First-principles data

Y3CuAl5 [P-62m], (10-10)-oriented surface, d_slab = 18.1 Å by DFT (LDA) => WF 3.49 eV
LaZnSi [I-4m2], neutral vacancy on the lanthanum sublattice (next to 8 Si and 4 Zn), simulation box of 30 atoms by DFT-PBEsol => D(E) averaged from about 0.4 eV below to about 0.4 eV above E_F 0.561 states/eV per atom